- ordered Ta0.5Nb0.5S0.5Se1.5 (P3m1): PBE+rVV10L (remark: doubtful: it includes the strain energy of another functional's geometry) ΔEf -0.9 eV per atom
- WAsBi (Pmn21): PET-OMAD-S (machine-learned potential) ΔEf 0.4 eV per atom
- Au2GeS3 (Imm2): PET-OMat-S (machine-learned potential) ΔEf 0.0 eV per atom
- Cu2CaSnSe4 (I-42m): PBEsol ΔEf -0.6 eV per atom
- TaS2 (C2/m): PBE+D3(BJ) ΔEf -1.2 eV per atom [experiment: TaS2 (phase not stated): formation enthalpy = -354 kJ/mol (298.15 K)]
- Hf2TiMoSi4 (Pmmm): PET-MAD-S 1.6 (machine-learned potential) ΔEf -0.3 eV per atom
- BaSrMn4O8 (Immm): PBE+U ΔEf -2.3 eV per atom
- Nb3Co3GeSi2 (P-6): WC (remark: doubtful: it includes the strain energy of another functional's geometry) ΔEf -0.6 eV per atom